Task: estimate the r2SCAN result for Ba4Ir3TaO12 (space group R-3m).
Answer: second-order elastic constant C$_{11}$ 230 GPa, second-order elastic constant C$_{12}$ 89.7 GPa, second-order elastic constant C$_{13}$ 103 GPa, second-order elastic constant C$_{33}$ 282 GPa, second-order elastic constant C$_{44}$ 37.7 GPa and second-order elastic constant C$_{14}$ 1.0 GPa

Task: estimate the r2SCAN result for La$_3$Ag$_4$Si$_2$ (space group C2/m).
Answer: second-order elastic constant C$_{11}$ 105 GPa, second-order elastic constant C$_{12}$ 57.5 GPa, second-order elastic constant C$_{13}$ 50.6 GPa, second-order elastic constant C$_{22}$ 143 GPa, second-order elastic constant C$_{23}$ 54.7 GPa and second-order elastic constant C$_{33}$ 111 GPa

Q: What does r²SCAN+rVV10 give for AgNb$_3$VS$_8$ (space group R3m)?
A: The second-order elastic constant C$_{11}$ is 179 GPa, the second-order elastic constant C$_{12}$ is 52.6 GPa, the second-order elastic constant C$_{13}$ is 14.3 GPa, the second-order elastic constant C$_{33}$ is 67.3 GPa, the second-order elastic constant C$_{44}$ is 15.0 GPa and the second-order elastic constant C$_{14}$ is 3.0 GPa.

Task: estimate the r2SCAN result for Ca$_6$Sb$_2$ON (space group Fm$\bar{3}$m).
Answer: second-order elastic constant C$_{11}$ 115 GPa, second-order elastic constant C$_{12}$ 36.5 GPa and second-order elastic constant C$_{44}$ 53.0 GPa

Task: estimate the r2SCAN result for Y$_6$MnSn$_2$S$_{14}$ (space group P3).
Answer: second-order elastic constant C$_{15}$ -0.7 GPa

Q: What does r2SCAN give for CsCr5Se8 (space group C2/m)?
A: The second-order elastic constant C$_{44}$ is 33.6 GPa, the second-order elastic constant C$_{55}$ is 25.7 GPa, the second-order elastic constant C$_{66}$ is 35.3 GPa, the second-order elastic constant C$_{15}$ is 2.3 GPa, the second-order elastic constant C$_{25}$ is 6.6 GPa and the second-order elastic constant C$_{35}$ is 12.7 GPa.

Q: What does r2SCAN give for UVB$_4$ (space group Pbam)?
A: The second-order elastic constant C$_{44}$ is 239 GPa, the second-order elastic constant C$_{55}$ is 241 GPa and the second-order elastic constant C$_{66}$ is 256 GPa.

Task: estimate the r2SCAN result for Sr5Sn2 (space group C2/c).
Answer: second-order elastic constant C$_{11}$ 42.9 GPa, second-order elastic constant C$_{12}$ 15.7 GPa, second-order elastic constant C$_{13}$ 11.6 GPa, second-order elastic constant C$_{22}$ 30.3 GPa, second-order elastic constant C$_{23}$ 18.9 GPa and second-order elastic constant C$_{33}$ 29.0 GPa